Compound, Case, Functional, Remark, Result
oxygen interstitial close to the amorphous Al2O3/amorphous InGaZn4O7 interface, "7.0 Å into the amorphous InGaZn4O7 from interface 2, bonded to 1 In + 3 Zn at charge +2, bonded to 1 Ga + 2 In + 1 Zn at charge -2", DFT-r2SCAN, one site in one model; the glass itself may hold the carrier; the defect moves or rebonds away from this site; not converged with the cell's size; the same calculation in HSE06 missed its lab check, transition level above valence band of amorphous InGaZn4O7 (0/-2) 0.48 eV
O vacancy in the vicinity of the a-InGaZn4O7/a-HfO2 interface, "site in the amorphous InGaZn4O7 film, 4.0 Å off interface 2, bonds to 1 gallium and 2 zinc", TASK, one site in one model; a metastable level in HSE06; the glass itself may hold the carrier; the same calculation in HSE06 missed its lab check, transition level above valence band of amorphous InGaZn4O7 (+1/0) 1.51 eV